## alpha-silicon nitride, Fe at an interstitial site (Fe_{i})
r2SCAN with HSE06 band edges results
remark: a lower state may be missing; less sure for a partly filled d or f shell; the host's gap may be too narrow
E(+2/+1) - E_VBM: 1.80 eV
E_CBM - E(+2/+1): 4.33 eV
E(+1/0) - E_VBM: 4.71 eV
E_CBM - E(+1/0): 1.42 eV
E(0/-2) - E_VBM: 4.81 eV
E_CBM - E(0/-2): 1.32 eV

## reaction CrO2I2(g) + e⁻ → CrO2I(g) + I⁻(g)
CCSD(T)//ωB97X-D3(BJ) results
remark: not checked against measurements; some of this molecule's thresholds have a large triples correction; spin-contaminated
Eth (thermochemical, 0 K): -0.66 eV

## unimolecular decomposition of HfCl2I(g) to HfClI(g) and Cl(g)
ωB97M-V//ωB97X-D3(BJ) results
remark: not checked against measurements; spin-contaminated
bond dissociation energy (BDE) at 0 K: 5.07 eV

## the reaction Al(CH3)3F* → Al(CH3)3* + F* on Al/Rh-terminated RhAl(110)
rev-vdW-DF2 results
remark: this method missed its lab check; only an estimate, as no saddle converged; the top lies below the separated reactants or products
ETS − EIS, with the adsorbed reactant as initial state: 0.01 eV

## monoclinic hafnium oxide [No. 14], Ag dopant on a Hf site (Ag_{Hf}), net spin 1 μB at charge -2 and 0 μB at charge -3
r2SCAN + one-dimensional multiphonon theory with HSE06 coupling results
remark: such values missed their lab check badly, and real capture can be far faster
σn(T = 300 K) for direct multiphonon capture of an electron at a defect of charge -2: 4.3e-23 cm²

## transition state of the gas-phase reaction HfCpCl3 + Si(CH3)(OSiH3)3 → Hf(CH3)CpCl2 + SiCl(OSiH3)3, singlet path; second reactant: a molecular model of a methyl; surface modeled: a low-k organosilicate
ωB97X-D3(BJ) results
remark: another of the model's groups binds in the highest saddle, which may lie too low
d(Hf–Cl) of the breaking bond: 3.06 Å
Mayer bond order (MBO) of the Hf–Cl bond being broken: 0.20
d(Si–C) of the breaking bond: 2.43 Å
Mayer bond order (MBO) of the Si–C bond being broken: 0.38
r_Hf–C (forming bond): 2.35 Å
Mayer bond order of the incipient Hf···C bond: 0.75

## one F atom on free-standing monolayer 1H-MoS2 with O in place of one S of the upper face, at the transition state for passing through
r2SCAN+rVV10 results
largest harmonic wavenumber from the guest-only partial Hessian (sheet frozen): 379 cm⁻¹
2nd highest harmonic wavenumber of the guest with the sheet frozen: 350 cm⁻¹
harmonic wavenumber of the guest with the sheet held still (3rd highest mode, negative if imaginary): -156 cm-1

## Cl transfer from adsorbed SiClOC(CH3)(CHC(CH3)(O)) to the Si-terminated (011) surface of MnP-type RhSi (lattice constants b < a < c) to form SiOC(CH3)(CHC(CH3)(O))* and Cl*
optB88-vdW//rev-vdW-DF2 results
remark: not checked against measurements
ΔEr (each adsorbed species calculated separately): 0.43 eV

## amorphous InGaZnO4 (cooled at 3 K/ps), Ga atom (bonded to 4 O; 2.68 Å from the defect) at an O vacancy holding two H (charge +2; as one H on metal and a hydroxyl; the missing O was bonded to 3 In and 1 Zn; nearest metals In at 2.1 Å, In at 2.1 Å, In at 2.6 Å, Zn at 2.7 Å and Ga at 3.2 Å)
r²SCAN results
remark: not checked against measurements; a learned potential made the glass; without the cell's charged background, about 0.2 eV higher per unit of positive charge; with the core hole its sign may differ
initial-state ΔBE(Ga 1s) vs. the Ga mean in the defect-free film: -0.14 eV
change in the atom's initial-state Ga 1s binding energy on introducing the defect: 0.22 eV

## the third transition state in the aqueous cleavage of the Si-O bond of Si(OSiH3)3-OH (a cluster model of SiO2) by HF2⁻ with NH4⁺, 3 further explicit waters, etchant at 1 mol/L, its parts already together, associative path; at this point: Si-O breaks
B3LYP-D4/C-PCM results
Si–O(leaving group) distance: 2.314 Å
imaginary-mode frequency νi (magnitude): 119 cm⁻¹

## aq. reaction producing SiH3(OH) + SiF(OH)2(CH2Cl) from HF + Si(OH)2(CH2Cl)(OSiH3), undissociated molecules at 1 mol/L in pure water, no explicit solvent
ωB97M-V/SMD//B3LYP-D4 results
remark: checked against only a few measurements; the continuum hydrates HF too weakly
ΔG of reaction (25 °C): -27.4 kJ/mol
electronic reaction energy: -21.0 kJ/mol

## gas-phase reaction Pt(mmp)2 → Pt(mmp) + mmp, mmp: 1-methoxy-2-methyl-2-propoxo
a collision-limit estimate on ωB97M-V//PBE0-D3(BJ) results
remark: not checked against measurements
upper-bound log10 k(p→∞) at 200 °C, with k in s⁻¹: -22.5
upper-bound log10 k(p→∞) at 300 °C, with k in s⁻¹: -14.6
upper-bound log10 k(p→∞) at 400 °C, with k in s⁻¹: -9.1

## adsorbate-free Ru (0001) facet, P atom (bonded to 3 H, and to Ru of the surface) of intact adsorbed PH3, coverage 0.99 per nm²
PBEsol ΔSCF on r2SCAN+rVV10 geometries results
remark: not checked against measurements; at best metastable, as a reacted form is lower
work-function-corrected P 2p3/2 binding energy shift vs. P with 3 bonded H neighbours in PH3 vapour (Φ of the adsorbate-free surface added): -1.32 eV

## fluorinated monoclinic ZrO2(-111) (restructured, F-bearing) after a surface uptake of 0.8 HF nm⁻², 1.33 nm² cell
r2SCAN+rVV10 results
remark: a rebuilt layer, which a real surface needn't reach
change in the vacuum level from the unmodified surface, with potentials aligned deep in the slab: 0.04 eV

## amorphous SiO2 with 4.1 OH/nm², reaction O-H* + AlMe2(OiPr) → O-AlMe2* + iPrOH (AlMe2(OiPr) = isopropoxodimethylaluminium) at a full inhibitor layer of bis(dimethylamino)dimethylsilane (bound by SiMe2(NMe2)2 + H* → SiC4H12N* + C2H7N; 2.1 per nm²), 1.45 nm² cell, gas at 10 Pa
transition-state theory on rev-vdW-DF2//r2SCAN+rVV10 results
remark: not checked against measurements; one patch of a glass that a learned potential made; the slab has a lower form; with estimated vibrations
Arrhenius activation energy for desorption of the gaseous product at 250 °C: 0.72 eV
decadic logarithm of the rate constant for release of the gaseous product from the surface in s⁻¹ at 250 °C: 10.0

## reaction C2HF3⁺(g) → C2F3⁺(g) + H(g), parent molecule: trifluoroethylene
ωB97M-V//ωB97X-D3(BJ) results
remark: not checked against measurements; a ground state's spin is unsure
dissociation energy at 0 K: 5.09 eV

## formation of the BCl2⁺/O⁻ ion pair in electron collisions with free BOCl2 molecules
r2SCAN-D4//ωB97X-D3(BJ) results
remark: not checked against measurements
Eth (thermochemical, 0 K): 11.86 eV

## dissociative (e,2e) reaction of gas-phase SBr leading to Br⁺ and atomic S
ωB97M-V//ωB97X-D3(BJ) results
remark: not checked against measurements
Eth (thermochemical, 0 K): 14.21 eV

## •Si≡Si_2O centre near the interface of Si(001)/SiO2/La:HfO2, 0.5 Å into the Si from interface 1, the upper (001) face of Si against SiO2, total charge 0, reaction: Si• + H2 → Si-H + H
r2SCAN + transition-state theory with a kT/h prefactor results
remark: one path at one site in one model; the released atom ends up bonded, not free; may include a change elsewhere in the stack; the same calculation in HSE06 missed its lab check
log10(kf/s⁻¹) with zero-point energy correction at 125 °C: 2.7
log10(kf/s⁻¹) with zero-point energy correction at 400 °C: 7.1

## WAl4 [No. 8], r2SCAN structure, axes c < a < b
PBEsol + Boltzmann transport with a constant mean free path results
remark: not checked against measurements
transverse Lorentz-force magnetoresistance Δρ/ρ (mean over three axes, B × MFP = 100 T nm): 1.3 %
transverse Lorentz-force magnetoresistance Δρ/ρ (mean over three axes, B × MFP = 1000 T nm): 42 %
relative resistivity change from orbital motion in a longitudinal magnetic field, averaged over three axes at Bℓ = 100 T nm: 0.40 %
relative resistivity change from orbital motion in a longitudinal magnetic field, averaged over three axes at Bℓ = 1000 T nm: 12 %

## reaction Hf(O)H2(g) + e⁻ → HfH2⁺(g) + O(g) + 2e⁻
r2SCAN-D4//ωB97X-D3(BJ) results
remark: not checked against measurements
Eth (thermochemical, 0 K): 15.09 eV

## elementary step *BH → *B + *H on Cu(111)
harmonic transition-state theory on rev-vdW-DF2 results
remark: this method missed its lab check on barriers
log10 of the forward rate coefficient in s⁻¹ at 200 °C: -0.4
log10 of the forward rate coefficient in s⁻¹ at 300 °C: 1.9
log10 of the forward rate coefficient in s⁻¹ at 400 °C: 3.5
log10 of the reverse rate constant in s⁻¹ at 300 °C, per site at unit coverages: 10.3

## H-covered Ge(001)-2×1, reaction SiCl2(g) + H* → SiHCl2* (insertion in a surface bond) at a surface Sn atom next to Ge, 2.56 nm² cell
HSE06-D3(BJ)//r2SCAN+rVV10 results
remark: not checked against measurements
adsorption energy before reaction, E(adsorbed) − E(separated): -0.95 eV
energy of the product relative to the separated reactants: -2.34 eV

## c-boron arsenide, Fe dopant on a B site (Fe_{B}), neutral, 1 unpaired electron
HSE06 results
remark: rough, as its spin state depends on the k-points
Fe-As bond length (4 nearest As atoms): 2.23 Å
k_stretch(Fe–As) for the 4 nearest As atoms: 12.0 eV/Å²

## gaseous MoBr2⁺, cation of: molybdenum dibromide
ωB97M-V//ωB97X-D3(BJ) results
ground-state multiplicity: 4

## elementary reaction Ir(acac)3(ads) + O(ads) → Ir(CH3C(O)CC(CH3)O)(acac)2(ads) + OH(ads) on the Ir(211) surface, acac: acetylacetonate
harmonic transition-state theory on rev-vdW-DF2 results
remark: this method missed its lab check on barriers
common logarithm of the rate constant of the forward reaction in s⁻¹ per site, at 200 °C and unit coverages: 1.6
common logarithm of the rate constant of the forward reaction in s⁻¹ per site, at 300 °C and unit coverages: 3.6
common logarithm of the rate constant of the forward reaction in s⁻¹ per site, at 400 °C and unit coverages: 5.0
log10 of the reverse rate constant in s⁻¹ at 300 °C, per site at unit coverages: -8.3

## 4H-silicon carbide [No. 186], Ta at an interstitial site (Ta_{i}), net spin 1 μB at charge 0 and 0 μB at charge -1
HSE06 results
remark: such barriers missed their lab check, and real ones can be far lower
ΔEb for electron capture, q = 0 (classical, from potential energy curves along the configuration coordinate): 0.00 eV
nonradiative electron capture barrier in the Marcus approximation, charge state 0 before capture: 0.00 eV

## one nitrogen atom incorporated on the nickel sublattice of NiSi2 at 0.7 Å below the silicon-terminated (111) face, N relaxes off the site
rev-vdW-DF2 results
remark: this method missed its lab check on pure metals
E_f(N_Ni) vs. NH3(g) − 3/2 H2(g) and FM solid Ni: 2.61 eV

## the reaction Zn(C2H5)Cl* → ZnCl* + C2H5* on Mo(110)
optB88-vdW//rev-vdW-DF2 results
remark: the same calculation in rev-vdW-DF2 missed its lab check; only an estimate, as no saddle converged; a reactant or product has no intact minimum
saddle-point energy with respect to the gaseous reactant: -0.40 eV

## isolated Br⁰–Rh⁰ atom pair, lowest electronic state found, head-on collision, by centre-of-mass energy
scalar-relativistic CCSD(T) results
remark: not checked against measurements
r_min(E = 1000 eV): 0.643 Å
r_min(E = 3000 eV): 0.4622 Å

## PtAl [No. 198], isolated [111] nanowire with a diameter of 1.18 nm, made, 64 atoms per repeat, as Al32Pt32, 300 K, current along the wire, by projection on atomic spheres
r²SCAN results
remark: the k-mesh may miscount a channel
ballistic conductance fraction at undercoordinated sites: 70.0 %

## the reaction SiH3Cl* → SiH3* + Cl* on Co/Si-terminated CoSi(100)
optB88-vdW//rev-vdW-DF2 results
remark: not checked against measurements
ΔEr (each adsorbed species calculated separately): 0.04 eV